{"formula": "amorphous InGaZnO4 of low density (5.24 g/cm³)", "case": "O atom (bonded to 2 In and 1 Ga at 1.88 to 2.16 Å), defect-free, quenched sample 8", "xc": "r²SCAN with semicore states", "remark": "such values missed their lab check; a learned potential made the glass", "¹⁷O NMR quadrupolar coupling parameter C_Q [MHz]": 3.41}